Calculated properties

Compound; Case; Method; Remark; E(pre-reaction complex) − E(surface) − E(gas-phase reactant) [eV]; net energy change from isolated reactants to isolated products [eV]; Energy of the separated products relative to the separated reactants for the best site identified [eV]; E(adsorbed products before desorption) − E(separated reactants) [eV]; Volatile by-product desorption energy [eV]
α-cristobalite SiO2(101) with a single-silanol density of 4.9 nm⁻²; "reaction O-B(OEt)2* + H2O → O-B(OH)(OEt)* + EtOH (co-reactant's ligand exchange; following O-H* + B(OEt)3 → O-B(OEt)2* + EtOH; the grafted B is bonded to one O of the surface), simulation box cross-sectional area: 1.63 nm2"; RPBE//r²SCAN+rVV10; not checked against measurements; -0.41; -0.08; -0.19; -0.34; 0.26